Simulation summary

nickel palladium oxide Ni2PdO4 (Cmmm) by optB86b-vdW+U (remark: not the ground state) => net moment 0.57 μB/atom